Computed values

According to r²SCAN, an O atom (bonded to 4 In; 3.77 Å from the defect) at interstitial H (charge -1; as a hydroxyl; nearest metals Ga at 2.4 Å, Ga at 2.7 Å, In at 2.7 Å, Ga at 2.8 Å and Ga at 3.1 Å) in amorphous In-Ga-Zn oxide (In:Ga:Zn = 2:1:1) (remark: such values missed their lab check; a learned potential made the glass; the structure isn't a minimum in HSE06; it may ionize in a larger cell; metals trap two of the electrons, and in HSE06 such forms are almost never as stable as charge +1) has a quadrupole coupling C_Q of ¹⁷O of -2.26 MHz and a field-gradient asymmetry η of 0.72.
At the rev-vdW-DF2 level, the reaction CH3N(C)CH2* → CH3NC* + CH2* on Mo(110) (remark: not checked against measurements) shows a reaction energy (each species adsorbed separately) of -0.90 eV.